Calculated properties

- hydroxylated m-HfO2(-111) with 2.3 terminal OH, 2.3 bridging OH and 2.3 H2O per nm², surface Hf atom (bonded to 6 O; 2.3 Å below the adsorbate-free surface's top heavy atom) beside intact adsorbed Hf(NEtMe)4, surface coverage 0.76 nm⁻²: HSE06 ΔSCF on r2SCAN+rVV10 geometries (remark: its lab check passed, but had no case like this; at best metastable, as a reacted form is lower; a bond of the surface opens; less sure for a transition metal in a compound) Hf 4f7/2 relative binding energy (substrate line set to zero) 0.06 eV